thermal ALD Rh on Rh(211), pulse sequence [RhCl(PF3)2]2 → H2, doses: 10 Pa for 2 s then 100 Pa for 10 s, with 5 s purges
functional: a mean-field microkinetic model on optB88-vdW//rev-vdW-DF2 (worse than guessing on published processes)
remark: this model missed its lab check; every site acts as a step edge in the model; unlimited, CVD-like growth from an endless supply of gas
net number of Rh atoms deposited per unit area per cycle at 400 °C: 29 atoms/nm²